DFT results

[hybrid DFT (HSE06)] germanium diarsenide (GeAs₂), neutral vacant germanium site (site 2 of 2) in a sheet, 48-atom cell: EA = 5.03 eV
[hybrid DFT (HSE06)] SrTcO3, (110) film, about 10 Å thick (on the ordered crystal's own axes), with S for the outermost O: EA = 3.68 eV
[DFT (r2SCAN)] (110) RbNbS₃ surface in Cmc2₁, No. 36, 12.2 Å film: EA = 4.26 eV
[WC] (010) Ba₃Cu₂O₅ surface in Immm, No. 71, 6.1 Å film: EA = 2.66 eV
[DFT (PBEsol)] Gd2Te3 in Pnma, (001) surface, 11.6 Å film: EA = 4.40 eV
[DFT (r2SCAN)] indium monotelluride (InTe), neutral vacant tellurium site in a sheet, 36-atom cell: EA = 4.61 eV
[DFT (PBEsol)] (001) MgInBr₃ surface in Pnma, No. 62, 15.1 Å film: EA = 3.85 eV
[DFT (LDA)] RbMnVCl6 in P312, (11-20) surface, 6.3 Å film: EA = 5.19 eV
[N12] (100) Rb₂AsOF₅ surface in I4mm, No. 107, 5.9 Å film: EA = 2.38 eV
[r²SCAN+D3(BJ)-ATM] SrUO4 in R-3m, (11-20) surface, 7.8 Å film: EA = 2.81 eV
[rSCAN] WO2F2 in Cc, sheet, 1 layer: EA = 6.86 eV
[HISS] (101̄0) Cs₂SnHgBr₆ surface in R3̄, No. 148, 9.2 Å film (remark: doubtful: the cells may differ in a second way, such as a distortion that only some of them made, so their differences needn't come from the stated change): EA = 3.34 eV
[r²SCAN+D3(BJ)] (010) Cu₂CdGeSSe₃ surface in Cm, No. 8, 12.0 Å film: EA = 4.53 eV
[r²SCAN+D3(BJ)-ATM] (112̄0) RbCaCO₃F surface in P6̄m2, No. 187, 10.2 Å film: EA = 1.12 eV
[mBEEF] (100) InGaAs₂ surface in P4̄m2, No. 115, 18.7 Å film: EA = 4.43 eV
[r²SCAN+SOC] (100) Pb₃S₂Se surface in Immm, No. 71, 8.4 Å film: EA = 3.75 eV